Simulation summary

Hf2Se3 (1 1 0) surface [P2_1/m], slab thickness = 12.7 Å by LDA → density of states within about 0.2 eV of the Fermi level 0.461 states/eV per atom
DyPd2Sn [Fm-3m] by HSE06 → magnetic moment 1.29 μB/atom
ScCuOS [R-3m] by HISS → calculated smallest direct gap 3.094 eV
Hf3Co2Zn3 (10-10) surface [P-62m], slab thickness = 5.8 Å by r2SCAN → calculated band gap 0.00 eV
Ba3MgGe2 [Ibam] by PBEsol → lowest optical phonon at the zone centre (negative if imaginary) 40.11 cm⁻¹
PbCd4Te5 [Imm2], (100) surface, 6.9 Å film by HSE06 → calculated smallest direct gap 1.868 eV
BaSi6 [Cmcm] by SOGGA → density of states within about 0.4 eV of the Fermi level 0.348 states/eV per atom
Ta3MoAsP3 [Amm2] by PBEsol → bulk modulus 211 GPa
CaRh2GaGe (1 0 0) surface [P4/nmm], slab thickness = 6.2 Å by r2SCAN → surface energy 1.34 J/m2
W3Mo3RuIr [R3], point defect Ru_{Ir}^{0}, 32-site supercell, all Δμ = 0 relative to the elemental phases by PBEsol → formation energy 0.53 eV
NbWMo2Si8 [I4/mmm], neutral Mo vacancy, 24-atom cell, from the pure elements by MACE-MPA-0 (machine-learned potential) → formation energy 3.52 eV
InAl3P2Sb2 (11-20) surface [R3m], slab thickness = 8.4 Å by N12-SX → ionization potential 5.35 eV